Simulation summary

With r2SCAN, we obtain for Co4 Fe1 Ni1 (#156) an a-axis length of 2.474 Å, a c-axis lattice parameter of 12.32 Å, a density of 8.904 g/cm³ and a mean nearest-neighbour distance of 2.467 Å.